Compound & Space group & Case & Method & Result & measured \\
\hline
monoclinic Rb₂WO₄ (rubidium tungstate) & C2/m, no. 12 & - & r2SCAN & computed smallest direct band-gap energy Eg,dir 5.36 eV & - \\
tetragonal GaCsPo₂ & I4/mcm, no. 140 & - & HSE06 & computed smallest direct band-gap energy Eg,dir 1.76 eV; computed band gap including spin-orbit coupling 0.57 eV & - \\
triclinic CaSb₆O₂₀P₄ & P1̄, no. 2 & - & r2SCAN & computed smallest direct band-gap energy Eg,dir 3.56 eV & - \\
CsKGa2O(BO3)2 & C2221 & - & HSE06 & computed smallest direct band-gap energy Eg,dir 5.33 eV & - \\
monoclinic BiTeOF₇ & P2₁, no. 4 & - & HSE06 & computed smallest direct band-gap energy Eg,dir 4.64 eV; computed band gap including spin-orbit coupling 4.22 eV; mass density 3.91 g/cm³; decomposition energy (negative if stable) 7 meV/atom & - \\
Ca2Sb2O7 & Imma & - & HSE06 & computed smallest direct band-gap energy Eg,dir 4.08 eV; computed band gap including spin-orbit coupling 3.79 eV & band gap 3.6 eV (powder) \\
orthorhombic Li₆O₂Te & Fmmm, no. 69 & without spin polarization & HSE06 & computed smallest direct band-gap energy Eg,dir 2.85 eV; mass density 2.56 g/cm³ & - \\
triclinic AlGa₇In₂As₁₀ & P1, no. 1 & - & HSE06 & computed smallest direct band-gap energy Eg,dir 1.32 eV & - \\
LiSc2Ti2N5 & P41 & - & r2SCAN & computed smallest direct band-gap energy Eg,dir 1.19 eV & - \\
orthorhombic SiNCl & Pca2₁, no. 29 & - & HSE06 & computed smallest direct band-gap energy Eg,dir 7.08 eV & - \\
monoclinic WTiO₄ & P2₁/c, no. 14 & - & HSE06 & computed smallest direct band-gap energy Eg,dir 0.75 eV & - \\
orthorhombic SrGe₂O₅ & Cmce, no. 64 & - & HSE06 & computed smallest direct band-gap energy Eg,dir 4.16 eV; mass density 5.66 g/cm³ & - \\